Computed values

| Crystal | Space group | Functional | Volume [Å³ per atom] |
|---|---|---|---|
| cobalt iridium sulfide CoIr₂S₅ | Pmn2₁, no. 31 | r2SCAN+rVV10 | 16 |
| TeSO | P1, no. 1 | r2SCAN+rVV10 | 22 |
| Cu2PSe4F | Fmm2 | r2SCAN+rVV10 | 21 |
| Sr₄BiSbTe | I2₁2₁2₁, no. 24 | r2SCAN+rVV10 | 36 |
| yttrium scandium zirconium oxide YScZrO₅ | P31m, no. 157 | r2SCAN | 13 |
| Zr₂Ti₆Mn₆Fe₉Be | R-3m, no. 166 | r2SCAN | 14 |
| indium iridium oxide InIrO | P-3, no. 147 | r2SCAN | 15 |
| CuVO3 | R3c | r2SCAN | 10 |
| Ru2SiO6 | R-3 | r2SCAN | 11 |
| GaCrGeS5 | Pnma | r2SCAN+rVV10 | 22 |
| Ag₂CoGe₂Te₅ | P-3, no. 147 | r2SCAN+rVV10 | 25 |
| ordered Sc₀.₈Al₀.₂N | Pmn2₁, no. 31 | r2SCAN | 11 |
| silver zinc oxide Ag₂Zn₃O₄ | P1, no. 1 | r2SCAN | 13 |
| Ti17MnO3 | R3m | r2SCAN | 15 |
| YC₃N₅ | P-1, no. 2 | r2SCAN+rVV10 | 10 |
| ScSi₂O₆ | C2/c, no. 15 | r2SCAN | 12 |